First-principles data

r2SCAN+rVV10 predicts that antipolar orthorhombic ZrO2 (Pbca) with 6.25 cat.% Al, 6.25 cat.% Y and charge-compensating oxygen vacancies (3.12% of O sites) (stress-free, one quasi-random Zr28Al2Y2O62 cell) has an effective coordination number around Al of 5.5, an average bond length of Al of 1.934 Å, an effective coordination number around Zr of 6.6, an average bond length of Zr of 2.139 Å, an effective coordination number around Y of 6.3 and an average bond length of Y of 2.270 Å.
r2SCAN+rVV10 gives Sc-substituted wurtzite AlN (29.2% cation-site substitution) (stress-free, one quasi-random Al34Sc14N48 cell) an effective coordination number around Al of 4.0, an average bond length of Al of 1.904 Å, an effective coordination number around Sc of 4.0, an average bond length of Sc of 2.074 Å, an effective coordination number around N of 3.8 and an average bond length of N of 1.937 Å.
r2SCAN+rVV10 predicts that Mg/Zr co-substituted wurtzite AlN with cation-site fractions of 4.17% Mg and 4.17% Zr (stress-free, one quasi-random Al44Mg2Zr2N48 cell) has an effective coordination number around Al of 4.0, an average bond length of Al of 1.893 Å, an effective coordination number around Mg of 4.0, an average bond length of Mg of 2.042 Å, an effective coordination number around Zr of 4.0 and an average bond length of Zr of 2.049 Å.
r2SCAN+rVV10 predicts that antipolar orthorhombic (Pbca) HfO2 doped with 6.25 cat.% Al, charge-compensated by oxygen vacancies on 1.56% of the O sites (clamped to the polar phase's (001) plane at -1% biaxial strain, in its own lowest orientation, one quasi-random Hf30Al2O63 cell) has an effective coordination number around Al of 5.7, an average bond length of Al of 1.959 Å, an effective coordination number around Hf of 6.7, an average bond length of Hf of 2.121 Å, an effective coordination number around O of 3.4 and an average bond length of O of 2.108 Å.
r2SCAN+rVV10 gives Zn/Zr co-substituted wurtzite AlN with cation-site fractions of 16.7% Zn and 16.7% Zr ((0001) film at +2% biaxial strain, one quasi-random Al32Zn8Zr8N48 cell) an effective coordination number around Al of 3.9, an average bond length of Al of 1.915 Å, an effective coordination number around Zn of 3.9, an average bond length of Zn of 2.056 Å, an effective coordination number around Zr of 4.0 and an average bond length of Zr of 2.081 Å.
r2SCAN+rVV10 predicts that layered hexagonal AlN alloyed with Gd (16.7% of the cation sublattice), flat layers imposed (clamped to the wurtzite phase's (0001) plane at 0% biaxial strain, one quasi-random Al40Gd8N48 cell) has an effective coordination number around Al of 3.4, an average bond length of Al of 1.836 Å, an effective coordination number around Gd of 4.3, an average bond length of Gd of 2.202 Å, an effective coordination number around N of 3.0 and an average bond length of N of 1.847 Å.
r2SCAN+rVV10 gives wurtzite AlN with Sr on 12.5% of the cation sites and Si on 12.5% of the cation sites (stress-free, one quasi-random Al36Sr6Si6N48 cell) an effective coordination number around Al of 3.8, an average bond length of Al of 1.898 Å, an effective coordination number around Si of 3.9, an average bond length of Si of 1.784 Å, an effective coordination number around Sr of 4.2 and an average bond length of Sr of 2.367 Å.
r2SCAN+rVV10 predicts that Y-substituted wurtzite AlN (8.33% cation-site substitution) ((0001) film at +1% biaxial strain, one quasi-random Al44Y4N48 cell) has an effective coordination number around Al of 4.0, an average bond length of Al of 1.908 Å, an effective coordination number around Y of 4.1, an average bond length of Y of 2.204 Å, an effective coordination number around N of 3.8 and an average bond length of N of 1.915 Å.
r2SCAN+rVV10 predicts that Sc-substituted wurtzite AlN (27.1% cation-site substitution) ((0001) film at +1% biaxial strain, one quasi-random Al35Sc13N48 cell) has an effective coordination number around Al of 4.0, an average bond length of Al of 1.910 Å, an effective coordination number around Sc of 4.0, an average bond length of Sc of 2.081 Å, an effective coordination number around N of 3.8 and an average bond length of N of 1.941 Å.
r2SCAN+rVV10 predicts that layered hexagonal AlN alloyed with Sc (50% of the cation sublattice), flat layers imposed (clamped to the wurtzite phase's (0001) plane at -3% biaxial strain, one quasi-random Al24Sc24N48 cell) has an effective coordination number around Al of 3.4, an average bond length of Al of 1.837 Å, an effective coordination number around Sc of 4.2, an average bond length of Sc of 2.038 Å, an effective coordination number around N of 3.5 and an average bond length of N of 1.919 Å.
r2SCAN+rVV10 gives wurtzite Al0.75Sc0.25N with Ga on 8.33% of the cation sites ((0001) film at -3% biaxial strain, one quasi-random Al32Sc12Ga4N48 cell) an effective coordination number around Al of 4.0, an average bond length of Al of 1.878 Å, an effective coordination number around Ga of 4.0, an average bond length of Ga of 1.934 Å, an effective coordination number around Sc of 4.0 and an average bond length of Sc of 2.046 Å.
r2SCAN+rVV10 predicts that wurtzite AlN with Lu on 8.33% of the cation sites ((0001) film at -1% biaxial strain, one quasi-random Al44Lu4N48 cell) has an effective coordination number around Al of 4.0, an average bond length of Al of 1.888 Å, an effective coordination number around Lu of 4.0, an average bond length of Lu of 2.125 Å, an effective coordination number around N of 3.9 and an average bond length of N of 1.896 Å.
r2SCAN+rVV10 gives aluminum- and yttrium-doped Pca2_1 Hf0.5Zr0.5O2 with the two dopants on 6.25% and 6.25% of the cation sites respectively and 3.12% of the O sites vacant for charge compensation (stress-free, one quasi-random Hf14Zr14Al2Y2O62 cell) an effective coordination number around Al of 5.1, an average bond length of Al of 1.913 Å, an effective coordination number around Hf of 6.5, an average bond length of Hf of 2.123 Å, an effective coordination number around Zr of 6.4 and an average bond length of Zr of 2.132 Å.
r2SCAN+rVV10 predicts that polar Pca2₁ ZrO2 containing Al on 6.25% of cation sites together with compensating O-site vacancies on 1.56% of O sites ((111) film at -1% biaxial strain, one quasi-random Zr30Al2O63 cell) (remark: the polar phase is strongly distorted) has an effective coordination number around Al of 4.9, an average bond length of Al of 1.879 Å, an effective coordination number around Zr of 6.5, an average bond length of Zr of 2.132 Å, an effective coordination number around O of 3.2 and an average bond length of O of 2.111 Å.
r2SCAN+rVV10 gives Zn/Hf co-substituted wurtzite AlN with cation-site fractions of 8.33% Zn and 8.33% Hf ((0001) film at -3% biaxial strain, one quasi-random Al40Zn4Hf4N48 cell) an effective coordination number around Al of 4.0, an average bond length of Al of 1.867 Å, an effective coordination number around Zn of 4.0, an average bond length of Zn of 2.002 Å, an effective coordination number around Hf of 4.0 and an average bond length of Hf of 2.012 Å.
r2SCAN+rVV10 predicts that layered hexagonal (held flat) Al0.67Sc0.33N with Mg on 2.08% of the cation sites and Ti on 2.08% of the cation sites (stress-free, one quasi-random Al30Sc16TiMgN48 cell) has an effective coordination number around Al of 4.6, an average bond length of Al of 1.977 Å, an effective coordination number around Sc of 4.9, an average bond length of Sc of 2.111 Å, an effective coordination number around Mg of 4.6 and an average bond length of Mg of 2.115 Å.
r2SCAN+rVV10 gives Y-substituted wurtzite Al0.75Sc0.25N (8.33% cation-site substitution) ((0001) film at -3% biaxial strain, one quasi-random Al32Sc12Y4N48 cell) an effective coordination number around Al of 4.0, an average bond length of Al of 1.888 Å, an effective coordination number around Y of 4.0, an average bond length of Y of 2.177 Å, an effective coordination number around Sc of 3.9 and an average bond length of Sc of 2.060 Å.
r2SCAN+rVV10 predicts that Al-doped m-Hf0.5Zr0.5O2 (P21/c), 12.5 cat% Al, with 3.12% compensating O vacancies (stress-free, one quasi-random Hf14Zr14Al4O62 cell) has an effective coordination number around Al of 5.3, an average bond length of Al of 1.913 Å, an effective coordination number around Hf of 6.5, an average bond length of Hf of 2.111 Å, an effective coordination number around Zr of 6.5 and an average bond length of Zr of 2.129 Å.
r2SCAN+rVV10 predicts that layered hexagonal AlN alloyed with In (16.7% of the cation sublattice), flat layers imposed (stress-free, one quasi-random Al40In8N48 cell) has an effective coordination number around Al of 4.4, an average bond length of Al of 1.952 Å, an effective coordination number around In of 4.8, an average bond length of In of 2.144 Å, an effective coordination number around N of 4.3 and an average bond length of N of 1.973 Å.
r2SCAN+rVV10 gives layered hexagonal AlN alloyed with La (25% of the cation sublattice), flat layers imposed (stress-free, one quasi-random Al36La12N48 cell) an effective coordination number around Al of 3.9, an average bond length of Al of 1.936 Å, an effective coordination number around La of 4.1, an average bond length of La of 2.368 Å, an effective coordination number around N of 3.2 and an average bond length of N of 1.947 Å.
r2SCAN+rVV10 gives non-polar orthorhombic (Pbcn) Hf0.5Zr0.5O2 with Al on 12.5% of the cation sites and Ta on 12.5% of the cation sites (stress-free, one quasi-random Hf12Zr12Al4Ta4O64 cell) an effective coordination number around Al of 5.6, an average bond length of Al of 1.948 Å, an effective coordination number around Hf of 5.7, an average bond length of Hf of 2.072 Å, an effective coordination number around Zr of 5.7 and an average bond length of Zr of 2.087 Å.
r2SCAN+rVV10 predicts that In-substituted wurtzite AlN (8.33% cation-site substitution) ((0001) film at +1% biaxial strain, one quasi-random Al44In4N48 cell) has an effective coordination number around Al of 4.0, an average bond length of Al of 1.904 Å, an effective coordination number around In of 4.0, an average bond length of In of 2.117 Å, an effective coordination number around N of 3.9 and an average bond length of N of 1.912 Å.
r2SCAN+rVV10 gives Mg/Zr co-substituted wurtzite AlN with cation-site fractions of 16.7% Mg and 16.7% Zr ((0001) film at +1% biaxial strain, one quasi-random Al32Mg8Zr8N48 cell) an effective coordination number around Al of 3.9, an average bond length of Al of 1.910 Å, an effective coordination number around Mg of 3.9, an average bond length of Mg of 2.073 Å, an effective coordination number around Zr of 4.0 and an average bond length of Zr of 2.071 Å.
r2SCAN+rVV10 predicts that B-doped zinc-blende AlN (16.7% of cations replaced) (stress-free, one quasi-random Al40B8N48 cell) has an effective coordination number around Al of 4.0, an average bond length of Al of 1.877 Å, an effective coordination number around B of 3.9, an average bond length of B of 1.655 Å, an effective coordination number around N of 3.7 and an average bond length of N of 1.817 Å.